Simulation summary

Within DFT-HSE06, the neutral Tl vacancy (V_Tl) in CdTl2GeSe4 (space group I-42m, No. 121) (32-atom cell, from the pure elements) (remark: doubtful: it includes the strain energy of another functional's geometry) is found to have a defect formation energy of 1.53 eV.

Within DFT-HSE06, a Ge atom occupying a Si lattice site (Ge_Si) (site 1 of 2) in Hf2NiSi3 (hafnium nickel silicide) (space group Fmmm, No. 69) (1 in 18) is found to have a substitution energy of 0.64 eV.

Within DFT-r2SCAN, the (100) surface of Sn2SiGe3 (space group I-4m2) (8.4 Å film, hydrogen-capped) is found to have an electron affinity of 3.63 eV.

A S atom occupying a Se lattice site (S_Se) in Ba4SbSe2Br (space group I4/mmm, No. 139) (1 in 8) was studied in LC-ωPBE, where its theoretical widest gap near the Fermi level equals 5.697 eV and its theoretical gap between filled and empty levels equals 5.697 eV.

Within DFT-r2SCAN, the (110) surface of NbMo3 (space group Fm-3m) (8.9 Å film) is found to have a mean distance to the nearest neighbour of 2.668 Å, a distance between the film's outermost nuclei of 6.734 Å and a shortest distance between two atoms of 2.636 Å.

Within DFT-HSE06, Pb substituting for Ge (site 3 of 3) in CaGeO3 wollastonite (space group P-1) (1 in 6) is found to have a lattice constant a of 7.391 Å, a lattice constant b of 7.605 Å, a lattice constant c of 8.212 Å, a mean distance from the doped site to its 4 nearest neighbours of 2.040 Å and a change in volume per atom of 2.438 %.

Within DFT-HSE06, a (001) film of Co2PtNi2 (about 8 Å thick ({110} on the underlying tetragonal axes), with Pd for the outermost Co) is found to have a net moment of 0.98 μB/atom.

Within DFT (LDA), a (010)-oriented surface of SrW2O6 (strontium tungsten oxide) (space group C2/m, No. 12) (8.8 Å film) is found to have an electron affinity of 4.61 eV.

The (100) surface of CsHO (space group Pnma) (4.4 Å film) was studied in HISS+SOC, where its electron affinity equals 0.65 eV.

A (100)-oriented surface of titanium orthosilicate (TiSiO4) (space group P-42_1m, No. 113) (4.4 Å film) was studied in HSE12, where its ionization energy equals 9.56 eV.

Within DFT-PBEsol, Y7RuO12 (yttrium ruthenium oxide) (space group P-1, No. 2) (far pair) is found to have a theoretical gap between filled and empty levels of 0.044 eV.

Within HISS, the neutral N vacancy (V_N) (site 6 of 7) in Ga7InN7As (space group Pm, No. 6) (32-atom cell) is found to have a density of states within about 0.4 eV of the Fermi level of 0.080 states/eV per atom.